Relaxed structures from a DFT study of these cases:
- an O vacancy with added H near the interface of amorphous HfO2 on amorphous Al2O3
- an O vacancy near the interface of amorphous HfO2 on amorphous Al2O3

They can include metastable forms and reference structures, such as a clean host or a free molecule. Learned potentials proposed many of the starting structures, and made any amorphous part.

A periodic cell (Al52HHf40O157, charge -1), relaxed in r2SCAN:
250
Lattice="11 0 0 0 11 0 0 0 23.3476" pbc="T T T"
Al 1.231 1.434 0.006
Al 3.34 7.211 0.117
O 0.743 4.561 0.153
Hf 10.947 6.612 0.187
Hf 4.835 2.15 0.452
Hf 1.453 9.485 0.546
O 9.772 3.039 0.566
O 2.567 0.302 0.664
O 3.647 5.518 0.707
Hf 8.283 1.803 0.828
Hf 8.068 9.022 1.075
O 1.64 7.556 1.248
O 10.026 8.249 1.183
Hf 4.393 9.966 1.191
O 4.453 7.829 1.439
O 8.673 10.969 1.482
O 7.337 5.362 1.595
O 1.1 2.043 1.685
O 5.121 3.683 1.855
O 6.348 9.789 1.908
O 10.101 5.648 2.008
O 4.55 1.189 2.143
Hf 0.072 3.835 2.162
Hf 5.068 5.697 2.228
O 7.165 1.805 2.632
O 0.994 9.826 2.555
Hf 2.488 0.837 2.876
O 1.651 4.503 3.021
Hf 2.721 8.299 3.04
O 3.652 10.157 3.146
Hf 10.614 8.351 3.171
O 8.443 9.067 3.208
Hf 8.401 5.339 3.305
Hf 7.356 10.905 3.399
O 9.537 3.537 3.522
O 3.709 6.567 3.465
Hf 5.353 2.689 3.636
O 6.509 6.526 3.609
O 1.072 7.17 3.802
O 3.508 2.047 4.181
O 4.586 4.524 4.222
O 9.35 6.992 4.197
O 7.091 3.996 4.302
O 8.985 0.587 4.482
O 1.291 0.976 4.484
Hf 2.445 5.421 4.566
Hf 7.421 7.992 4.768
O 6.366 9.819 4.81
Hf 8.415 2.541 5.01
O 10.72 9.194 5.019
O 6.459 1.585 5.117
O 3.018 8.546 5.134
Hf 10.785 0.148 5.48
O 1.891 3.664 5.562
Hf 5.666 5.658 5.629
O 7.698 6.113 5.791
O 5.685 7.662 5.902
Hf 4.526 9.36 5.969
O 4.12 0.357 6.082
Hf 2.604 1.77 6.1
O 10.028 5.136 6.104
O 1.272 6.145 6.123
Hf 10.496 7.262 6.09
O 10.286 2.126 6.163
O 8.553 8.623 6.27
O 3.769 5.831 6.475
O 1.405 0.102 6.852
O 4.36 2.916 6.882
O 8.094 3.216 6.873
Hf 0.624 4.223 7.01
Hf 5.645 1.294 7.127
O 0.883 8.274 7.348
O 9.88 10.676 7.409
O 7.708 0.865 7.46
O 6.266 5.079 7.52
Hf 8.4 5.149 7.469
Hf 2.547 7.036 7.642
Hf 7.871 9.879 7.579
O 5.83 10.197 7.686
O 1.612 2.526 7.833
O 9.594 6.944 7.867
O 3.675 8.772 7.856
Hf 9.402 1.83 8.044
O 10.065 3.833 8.397
O 1.479 5.417 8.425
Hf 0.641 10.005 8.361
Hf 4.844 4.107 8.537
O 3.865 0.894 8.692
O 5.981 2.432 8.837
O 4.091 5.964 9.267
O 0.005 0.886 9.356
O 8.377 9.265 9.357
Hf 4.278 10.007 9.403
O 8.383 5.503 9.537
Hf 2.186 1.729 9.621
O 3.206 3.564 9.687
O 2.122 10.396 9.753
Hf 9.453 7.358 9.855
O 10.989 8.726 9.92
O 8.842 2.196 9.96
O 2.243 7.374 9.959
O 5.776 8.505 9.988
Hf 2.175 5.27 10.287
O 5.879 0.001 10.401
O 0.828 3.754 10.538
Hf 9.615 4.051 10.463
O 5.638 4.041 10.703
Hf 5.551 1.956 10.78
Hf 4.508 7.196 10.838
O 10.591 6.049 10.963
Hf 7.236 9.616 11.051
O 3.649 9.023 11.246
Hf 10.197 0.842 11.27
O 3.696 1.538 11.268
Hf 1.53 8.919 11.346
O 8.395 7.89 11.487
O 1.272 1.433 11.601
O 8.271 0.253 11.744
Al 6.579 4.82 11.907
O 8.296 4.449 11.971
O 3.218 5.963 11.992
O 6.152 6.542 11.957
O 10.163 2.705 12.074
O 10.965 10.111 12.096
Al 0.87 3.167 12.225
O 6.461 2.033 12.599
Al 2.725 1.179 12.729
Al 10.764 6.266 12.733
O 1.123 7.447 12.83
Al 7.489 7.334 12.952
O 6.825 9.085 12.994
O 0.66 4.769 13.091
O 2.098 10.431 13.215
Al 8.122 1.317 13.275
O 2.217 2.867 13.386
O 9.091 6.32 13.512
Al 2.719 6.585 13.615
O 4.22 0.579 13.65
O 9.832 0.733 13.653
O 6.62 4.605 13.691
Al 8.399 4.527 13.873
Al 0.313 10.64 13.869
O 3.519 8.162 14.01
Al 5.618 1.494 14.08
O 8.623 2.796 14.245
Al 3.538 9.969 14.266
O 4.371 5.85 14.422
O 7.017 0.453 14.469
Al 1.532 4.031 14.698
O 6.75 7.241 14.71
Al 6.817 9.697 14.662
Al 10.195 2.068 14.919
Al 5.417 4.582 14.912
O 0.837 1.135 14.952
Al 4.897 7.497 15.012
O 1.972 5.783 15.087
O 5.235 2.82 15.2
O 10.794 9.569 15.183
O 10.828 3.76 15.321
O 5.177 9.418 15.31
O 8.198 9.123 15.611
O 8.433 5.178 15.716
O 3.019 10.691 15.799
Al 8.182 7.247 15.876
O 2.39 3.124 16.011
Al 2.196 1.262 16.075
O 9.966 7.047 16.197
O 9.545 1.121 16.278
Al 10.253 5.152 16.389
Al 9.312 10.326 16.358
H 6.009 4.913 16.5
Al 0.08 8.403 16.481
O 4.325 7.247 16.684
Al 2.277 6.191 16.84
Al 5.522 2.306 16.921
O 5.32 0.653 17.029
Al 4.38 10.213 16.991
O 7.239 2.775 17.139
Al 7.743 4.507 17.223
O 1.645 7.875 17.154
O 0.704 5.464 17.332
Al 8.41 1.519 17.532
O 7.31 7.094 17.477
O 10.402 9.668 17.615
O 8.015 10.82 17.679
O 2.59 1.48 17.772
Al 2.62 3.308 17.804
O 9.54 4.292 17.849
Al 5.576 7.541 17.862
O 4.568 3.216 18.029
O 3.153 5.138 17.995
O 5.591 9.272 18.107
O 3.021 10.014 18.242
Al 4.758 4.809 18.726
Al 2.126 8.617 18.701
O 1.148 3.474 18.89
O 7.475 4.932 18.93
Al 7.015 10.026 18.888
Al 0.144 4.995 19.003
O 9.063 1.998 19.061
O 5.289 6.433 19.188
Al 7.979 6.835 19.235
Al 10.756 10.351 19.227
Al 2.785 0.48 19.295
O 9.717 6.603 19.326
Al 8.787 3.762 19.537
O 0.944 0.588 19.582
O 7.824 8.678 19.681
O 0.649 8.899 19.657
O 1.094 6.228 19.93
O 3.083 7.899 19.96
O 6.784 0.341 20.136
O 2.802 2.042 20.247
Al 1.021 2.293 20.195
Al 10.875 7.447 20.325
O 5.111 4.286 20.43
O 9.552 10.799 20.389
Al 8.315 1.233 20.534
O 10.257 4.109 20.508
O 3.838 10.631 20.587
O 7.804 2.991 20.808
Al 2.604 6.367 20.841
O 7.26 6.724 20.897
Al 5.655 5.983 21.04
Al 3.738 3.149 21.145
O 2.768 4.623 21.209
Al 4.038 8.846 21.164
Al 5.393 0.157 21.329
O 5.754 9.246 21.413
O 5.14 2.09 21.529
Al 7.341 8.422 21.507
Al 6.401 3.391 21.67
O 4.311 6.912 21.767
O 0.579 2.418 21.945
O 10.68 7.855 22.003
Al 9.695 10.662 22.146
O 8.701 1.117 22.295
Al 10.386 3.853 22.362
O 6.336 4.994 22.418
O 1.908 6.508 22.486
O 8.424 9.514 22.46
O 9.369 5.402 22.733
O 3.175 8.962 22.767
O 3.156 2.973 22.989
Al 2.468 4.697 23.006
O 0.221 10.957 22.974
O 5.256 0.216 23.117
Al 7.69 5.787 23.245
O 6.732 2.662 23.326
O 7.299 7.521 23.295

A periodic cell (Al52HHf40O157, charge +1), relaxed in r2SCAN:
250
Lattice="11 0 0 0 11 0 0 0 23.3476" pbc="T T T"
O 6.671 2.831 0.008
Al 7.802 5.743 0.069
Al 3.315 7.266 0.065
O 0.75 4.571 0.151
Hf 0.014 6.62 0.272
O 2.298 0.274 0.436
Hf 1.17 9.55 0.354
Hf 4.801 2.281 0.488
O 9.712 3.055 0.466
O 3.731 5.578 0.599
O 7.078 7.264 0.658
Hf 8.186 1.837 0.799
Hf 4.518 10.029 1.046
Hf 8.019 8.967 1.114
O 1.685 7.709 1.232
O 9.969 8.226 1.171
O 4.413 7.891 1.397
O 8.573 10.982 1.459
O 1.01 2.049 1.627
O 7.475 4.991 1.648
Hf 5.355 5.86 1.896
O 6.287 9.827 1.902
O 4.343 1.107 2.005
O 5.041 3.779 1.978
O 10.161 5.668 2.01
Hf 0.064 3.843 2.162
O 0.726 10.014 2.298
O 6.99 1.755 2.545
O 3.268 9.954 2.613
Hf 2.311 0.792 2.732
O 1.636 4.473 3.058
Hf 2.875 8.002 3.12
Hf 10.626 8.446 3.147
O 8.434 9.079 3.193
Hf 8.432 5.288 3.399
O 3.899 6.292 3.359
Hf 7.369 10.937 3.425
O 9.549 3.498 3.534
O 6.582 6.484 3.527
Hf 5.305 2.651 3.683
O 1.125 7.284 3.749
O 3.489 1.853 4.127
O 9.425 7.003 4.169
O 1.263 0.9 4.434
O 7.091 3.955 4.358
O 9.001 0.598 4.458
O 4.535 4.24 4.627
Hf 2.641 5.132 4.639
Hf 7.48 7.954 4.754
O 6.382 9.765 4.785
O 3.243 8.546 4.975
O 10.752 9.203 4.998
O 6.498 1.52 5.092
Hf 8.426 2.525 5.073
Hf 10.788 0.139 5.493
O 1.915 3.497 5.561
Hf 5.743 5.566 5.647
O 7.786 6.026 5.708
O 5.791 7.586 5.907
O 1.365 6.041 6.045
Hf 10.585 7.181 6.047
O 4.202 0.259 6.069
Hf 2.657 1.625 6.099
O 10.084 5.07 6.088
Hf 4.664 9.279 6.061
O 10.312 2.104 6.19
O 8.6 8.586 6.248
O 3.842 5.84 6.498
O 1.445 0.02 6.813
O 8.117 3.177 6.922
O 4.374 2.805 6.958
Hf 0.654 4.117 7.009
Hf 5.678 1.227 7.171
O 0.956 8.21 7.293
O 7.757 0.816 7.445
O 9.928 10.63 7.421
O 6.323 5.033 7.519
Hf 8.465 5.115 7.475
Hf 7.947 9.828 7.585
Hf 2.577 6.948 7.678
O 5.902 10.12 7.704
O 1.638 2.426 7.828
O 9.657 6.901 7.834
O 3.718 8.694 7.859
Hf 9.44 1.782 8.086
O 10.101 3.792 8.408
O 1.502 5.329 8.403
Hf 0.687 9.932 8.354
Hf 4.901 4.043 8.576
O 3.909 0.796 8.675
O 6.038 2.362 8.87
O 4.135 5.901 9.285
O 0.038 0.821 9.362
O 8.42 9.212 9.363
Hf 4.311 9.926 9.434
O 8.422 5.468 9.526
Hf 2.235 1.662 9.618
O 3.227 3.51 9.658
O 2.155 10.335 9.746
Hf 9.477 7.307 9.847
O 2.249 7.304 9.92
O 0.023 8.676 9.898
O 8.876 2.158 9.981
O 5.81 8.442 10.01
Hf 2.21 5.214 10.282
O 5.904 10.935 10.412
Hf 9.643 4.018 10.494
O 0.846 3.735 10.562
O 5.661 3.984 10.717
Hf 5.611 1.888 10.805
Hf 4.555 7.124 10.862
O 10.597 6.013 10.982
Hf 7.281 9.571 11.06
O 3.737 1.508 11.245
O 3.661 8.944 11.244
Hf 10.243 0.798 11.282
Hf 1.547 8.858 11.344
O 8.419 7.837 11.478
O 1.317 1.404 11.602
O 8.314 0.208 11.758
Al 6.586 4.747 11.948
O 8.312 4.417 11.996
O 3.214 5.928 11.99
O 6.178 6.475 11.99
O 10.201 2.66 12.091
O 0.012 10.071 12.101
Al 0.909 3.138 12.245
O 6.531 2.003 12.608
Al 2.769 1.157 12.724
Al 10.771 6.235 12.751
O 1.135 7.412 12.832
Al 7.521 7.292 12.954
O 6.856 9.04 12.994
O 0.658 4.733 13.131
O 2.139 10.408 13.236
Al 8.179 1.277 13.299
O 2.274 2.865 13.389
O 9.095 6.303 13.528
O 4.301 0.513 13.56
Al 2.722 6.558 13.622
O 9.873 0.688 13.684
O 6.609 4.498 13.728
Al 8.403 4.494 13.903
Al 0.368 10.62 13.88
O 3.551 8.133 14.001
Al 5.664 1.442 14.052
Al 3.6 9.954 14.25
O 8.683 2.767 14.256
O 4.372 5.778 14.395
O 7.05 0.411 14.491
Al 1.543 4.057 14.722
O 6.752 7.222 14.723
Al 6.839 9.644 14.664
O 0.909 1.162 14.91
Al 10.263 2.071 14.915
Al 5.357 4.463 14.912
Al 4.906 7.428 14.99
O 1.977 5.804 15.119
O 10.846 9.572 15.218
O 5.196 2.669 15.252
O 5.187 9.411 15.318
O 10.85 3.77 15.402
O 8.231 9.092 15.611
O 8.438 5.181 15.708
O 3.142 10.821 15.764
Al 8.195 7.225 15.873
O 2.44 3.187 16.027
Al 2.235 1.348 16.056
O 9.97 7.043 16.235
O 9.718 1.13 16.313
Al 9.348 10.335 16.329
H 5.982 4.876 16.44
Al 10.27 5.189 16.442
Al 0.087 8.392 16.516
O 4.281 7.16 16.646
O 7.289 2.724 16.943
Al 2.377 6.19 16.881
Al 5.576 2.203 16.983
Al 4.319 10.206 16.999
Al 7.665 4.486 17.151
O 1.653 7.874 17.189
O 5.44 0.535 17.418
O 0.735 5.49 17.394
Al 8.503 1.579 17.454
O 7.305 7.088 17.511
O 8.007 10.916 17.532
O 10.363 9.647 17.642
O 2.64 1.532 17.759
Al 2.712 3.364 17.836
Al 5.506 7.482 17.847
O 9.424 4.518 17.95
O 3.278 5.118 18.041
O 5.436 9.196 18.047
O 4.657 3.158 18.087
O 2.938 10.065 18.209
Al 6.676 10.394 18.552
Al 2.077 8.668 18.71
O 7.069 4.598 18.806
Al 5.095 4.728 18.772
O 1.161 3.499 18.897
O 8.966 2.089 19.042
Al 0.199 5.001 19.052
O 5.274 6.462 19.229
Al 8 7.365 19.184
Al 10.695 10.408 19.221
Al 2.74 0.527 19.262
O 0.889 0.655 19.528
Al 8.672 3.841 19.525
O 9.628 7.025 19.514
O 7.594 9.079 19.47
O 0.663 9.029 19.72
O 6.644 0.483 20.05
O 1.015 6.308 20
O 3.035 7.954 19.972
Al 1.023 2.313 20.174
O 2.79 2.068 20.261
O 9.459 10.863 20.378
Al 8.2 1.305 20.496
O 10.18 4.249 20.478
Al 10.926 7.62 20.485
O 5.117 4.383 20.568
O 3.767 10.691 20.567
Al 2.603 6.388 20.802
O 7.206 7.067 20.828
O 7.847 3.079 20.913
Al 5.686 6.145 21.046
Al 3.722 3.212 21.134
O 2.712 4.655 21.169
Al 7.191 8.797 21.172
Al 3.947 8.938 21.171
Al 5.299 0.327 21.292
O 5.133 2.18 21.531
O 5.626 9.414 21.54
Al 6.389 3.519 21.692
O 4.303 7.031 21.766
O 0.49 2.456 21.886
Al 9.44 10.626 22.115
O 0.004 8.176 22.195
O 8.365 1.002 22.29
Al 10.359 3.931 22.312
O 6.489 5.175 22.388
O 8.322 9.301 22.43
O 1.911 6.514 22.49
O 9.443 5.578 22.722
O 3.121 9.044 22.829
O 10.929 10.988 22.933
O 3.172 3.061 22.974
Al 2.478 4.742 22.977
O 5.261 0.367 23.099
Al 0.993 1.439 23.291

A periodic cell (Al52HHf40O157, charge +1), relaxed in r2SCAN:
250
Lattice="11 0 0 0 11 0 0 0 23.3476" pbc="T T T"
Al 3.357 7.151 0.001
O 0.801 4.5 0.139
Hf 0.101 6.544 0.246
Hf 1.233 9.491 0.33
O 2.456 0.156 0.525
Hf 4.725 2.287 0.463
O 9.716 3.059 0.482
O 3.809 5.439 0.511
O 7.191 7.246 0.628
Hf 8.204 1.841 0.801
Hf 4.552 9.979 0.965
O 1.8 7.599 1.144
O 10.102 8.228 1.147
Hf 8.115 8.939 1.058
O 4.47 7.813 1.315
O 8.648 10.989 1.465
O 7.513 4.947 1.573
O 1.028 1.93 1.664
O 6.362 9.824 1.77
Hf 5.386 5.811 1.861
O 4.426 1.147 2.024
O 5.088 3.755 1.974
O 10.214 5.625 1.993
Hf 0.101 3.753 2.148
O 0.92 9.854 2.343
O 7.077 1.756 2.619
O 3.473 9.926 2.641
Hf 2.363 0.708 2.758
O 1.667 4.399 3.043
Hf 2.919 7.99 3.053
Hf 10.685 8.347 3.156
O 8.47 9.026 3.153
Hf 8.461 5.251 3.307
O 3.929 6.274 3.327
Hf 7.426 10.885 3.345
O 9.569 3.468 3.527
O 6.632 6.454 3.485
Hf 5.292 2.626 3.685
O 1.198 7.174 3.664
O 3.479 1.825 4.145
O 9.428 6.947 4.182
O 7.12 3.988 4.348
O 1.246 0.877 4.436
O 8.957 0.584 4.516
O 4.511 4.221 4.632
Hf 2.591 5.17 4.612
Hf 7.458 7.934 4.725
O 6.378 9.774 4.713
O 3.19 8.555 4.939
O 10.772 9.182 4.966
Hf 8.39 2.537 5.081
O 6.444 1.609 5.205
Hf 10.76 0.126 5.486
O 1.889 3.527 5.588
Hf 5.694 5.572 5.649
O 7.718 6.091 5.816
O 5.731 7.608 5.824
O 1.262 6.059 6.019
Hf 4.622 9.305 5.997
O 4.166 0.288 6.097
Hf 2.615 1.645 6.107
O 9.993 5.059 6.148
Hf 10.45 7.164 6.095
O 10.281 2.12 6.238
O 8.593 8.61 6.212
O 3.772 5.913 6.427
O 1.404 0.034 6.833
O 4.308 2.827 7.033
O 8.076 3.177 6.953
Hf 0.583 4.113 7.014
Hf 5.643 1.262 7.205
O 0.847 8.222 7.297
O 9.882 10.655 7.408
O 6.222 5.001 7.529
Hf 8.367 5.108 7.528
O 7.709 0.843 7.578
Hf 2.49 6.985 7.609
Hf 7.905 9.855 7.556
O 5.862 10.127 7.669
O 3.66 8.716 7.798
O 1.579 2.431 7.865
O 9.541 6.892 7.882
Hf 9.398 1.84 8.139
Hf 0.599 9.951 8.344
O 1.472 5.339 8.367
O 10.037 3.84 8.501
Hf 4.848 4.019 8.649
O 3.85 0.81 8.694
O 5.98 2.37 8.969
O 4.118 5.882 9.313
O 8.368 9.267 9.34
O 10.962 0.848 9.404
Hf 4.254 9.925 9.383
Hf 2.194 1.641 9.626
O 8.295 5.462 9.601
O 3.136 3.502 9.719
O 2.082 10.367 9.726
O 2.203 7.333 9.854
Hf 9.382 7.353 9.86
O 10.953 8.678 9.889
O 5.748 8.45 9.977
O 8.841 2.233 10.085
Hf 2.168 5.244 10.244
O 5.818 10.949 10.402
Hf 9.498 4.13 10.626
O 0.681 3.941 10.653
Hf 5.564 1.882 10.919
O 5.57 3.958 10.878
Hf 4.492 7.157 10.851
Hf 7.208 9.618 11.025
O 10.336 6.12 11.15
O 3.604 8.98 11.193
Hf 10.178 0.924 11.321
O 3.684 1.493 11.319
Hf 1.496 8.912 11.287
O 8.203 7.834 11.38
O 1.241 1.558 11.652
O 8.276 0.222 11.779
O 3.094 5.988 11.952
O 10.961 10.137 12.035
O 6.016 6.51 12.102
O 10.105 2.777 12.235
Al 6.322 4.777 12.193
Al 0.811 3.302 12.306
O 8.097 4.575 12.357
O 6.471 1.899 12.741
Al 2.679 1.249 12.793
O 1.065 7.544 12.802
Al 10.635 6.43 12.884
Al 7.441 7.372 12.92
O 6.802 9.115 12.968
O 0.54 4.899 13.215
O 2.115 10.417 13.16
Al 8.108 1.136 13.38
O 2.233 3.036 13.422
Al 2.6 6.682 13.552
O 9.86 0.67 13.699
O 9.052 6.89 13.717
O 4.158 0.634 13.752
Al 0.332 10.555 13.798
O 6.149 4.287 13.943
O 3.591 8.154 13.88
Al 7.941 4.178 14.135
Al 5.637 1.392 14.246
Al 3.579 9.929 14.18
O 4.179 5.776 14.325
O 8.553 2.593 14.428
O 7.021 0.323 14.599
Al 1.556 4.271 14.694
O 6.681 7.285 14.678
Al 6.824 9.544 14.693
O 0.951 1.137 14.834
Al 10.27 2.041 14.914
Al 4.865 7.348 14.89
Al 4.592 4.206 14.959
O 1.81 6.081 15.068
O 10.896 9.569 15.21
O 5.154 9.456 15.29
O 10.985 3.675 15.425
O 5.165 2.553 15.52
O 8.392 5.096 15.644
Al 8.368 7.158 15.558
O 8.266 9.067 15.614
O 2.986 10.439 15.782
O 2.952 3.921 15.9
Al 2.008 0.793 16.137
O 10.066 6.946 16.204
O 9.758 1.137 16.356
Al 10.362 5.119 16.407
Al 9.315 10.336 16.367
Al 0.109 8.356 16.496
O 4.354 7.118 16.586
Al 2.417 6.243 16.813
Al 4.377 10.134 16.952
H 5.851 4.895 17.087
O 1.675 7.879 17.205
Al 5.539 2.239 17.252
O 7.237 2.899 17.329
O 0.859 5.403 17.329
O 7.445 6.873 17.328
Al 7.712 4.823 17.35
O 5.322 0.553 17.533
O 2.528 1.667 17.496
Al 8.53 1.67 17.497
O 7.994 10.986 17.538
O 10.38 9.627 17.622
Al 2.632 3.503 17.699
Al 5.718 7.465 17.676
O 9.579 4.436 17.877
O 5.551 9.165 17.911
O 3.258 5.271 18.151
O 2.949 10.091 18.177
O 4.472 3.163 18.388
Al 4.971 4.96 18.596
Al 6.775 10.28 18.586
Al 2.137 8.65 18.715
O 1.231 3.514 18.884
Al 0.242 5.023 19.014
O 9.138 2.055 19.08
O 7.646 5.102 19.134
Al 2.756 0.501 19.234
O 5.482 6.589 19.157
Al 10.729 10.364 19.208
Al 8.03 6.972 19.259
O 0.91 0.648 19.413
O 7.626 8.86 19.387
O 9.749 6.92 19.488
Al 8.848 3.821 19.575
O 0.721 9.005 19.712
O 3.122 7.908 19.926
O 1.135 6.261 19.956
O 6.735 0.407 20.061
Al 1.031 2.303 20.146
O 2.796 1.983 20.201
O 5.36 4.45 20.32
Al 3.995 3.204 20.423
O 9.503 10.796 20.371
Al 8.291 1.265 20.499
O 10.329 4.194 20.493
Al 0.023 7.557 20.465
O 3.828 10.637 20.507
Al 2.73 6.285 20.74
O 7.874 3.022 20.85
Al 5.818 6.121 21.008
O 7.342 7.032 21.005
O 2.979 4.504 21.117
Al 7.307 8.777 21.134
Al 4.037 8.873 21.133
Al 5.328 0.306 21.253
O 5.116 2.232 21.395
O 5.713 9.389 21.519
Al 6.434 3.482 21.656
O 4.384 6.96 21.698
O 0.539 2.398 21.869
Al 9.585 10.647 22.127
O 0.109 8.083 22.173
O 8.5 1.015 22.292
Al 10.433 3.862 22.331
O 6.488 5.104 22.389
O 1.992 6.346 22.404
O 8.433 9.324 22.402
O 9.507 5.526 22.691
O 3.17 8.964 22.761
Al 2.545 4.562 22.896
O 0.126 10.96 22.871
O 5.193 0.4 23.031
O 2.871 2.79 23.21
Al 1.387 1.542 23.272
O 6.646 2.727 23.303
Al 7.85 5.725 23.335
